At the r²SCAN level, SrZn3Ge2 (space group C2/m) shows an interband ε2 at 0.5 eV of 28, an interband ε2 at 0.75 eV of 34, an interband ε2 at 1 eV of 29, an interband ε2 at 1.25 eV of 28, an interband ε2 at 1.5 eV of 23 and an interband ε2 at 2 eV of 26.